DFT results

LDA on r2SCAN+rVV10 geometries predicts that a free-standing (111) slab of polar orthorhombic (Pca21) Hf0.5Zr0.5O2 with 8 cation layers (polar c axis, layer-by-layer Hf/Zr ordering, OH⁻ and H⁺ adsorbed on the positive and negative faces respectively, each at 1 per 45 Å²) (remark: not checked against measurements) has a surface energy (mean of both faces, relative to the crystal and free H2O at 0 K) of 1.14 J/m², an energy relative to the bulk monoclinic (P21/c) phase and free H2O at 0 K of 244.2 meV per cation, an energy of the crystal that it was cut from relative to the bulk monoclinic (P21/c) phase of 43.3 meV per cation and an energy change from the bare film (per pair of charges put on the faces, taking up H2O, negative if favorable) of -3.112 eV. r2SCAN+rVV10 predicts that a free-standing (110) slab of polar orthorhombic (Pca21) ZrO2 with 8 cation layers (c as the polar axis, uptake of 3 HF per surface in a 37 Å² cell) (remark: not checked against measurements) has a surface energy (mean of both faces, relative to the crystal and free HF at 0 K) of -0.97 J/m², an energy relative to the bulk monoclinic (P21/c) phase and free HF at 0 K of -246.7 meV per cation, an energy of the crystal that it was cut from relative to the bulk monoclinic (P21/c) phase of 34.8 meV per cation and an energy change from the bare film (per HF taken up, negative if favorable) of -2.208 eV. PBEsol on r2SCAN+rVV10 geometries gives a substrate-free HfO2 film 6 cation layers thick, cut parallel to the (001) plane of the antipolar Pbca crystal (hkl in the 10.0 × 5.2 × 5.0 Å cell setting, 2 H2O/52 Å² adsorbed on each face) (remark: the same calculation in r2SCAN+rVV10 missed its lab check) a surface energy (mean of both faces, relative to the crystal and free H2O at 0 K) of 0.72 J/m² and an energy change from the bare film (per H2O taken up, negative if favorable) of -1.701 eV.